At the r2SCANh level, monoclinic Cd₂Hg₅Mg₃S₈SeTe (Pm) (remark: doubtful: it includes the strain energy of another functional's geometry) shows an energy of mixing ΔE_mix (reference states: Cd₂Hg₈S₈TeSe and Cd₂Mg₈S₈TeSe, both in space group Pm) of 12.62 meV atom⁻¹.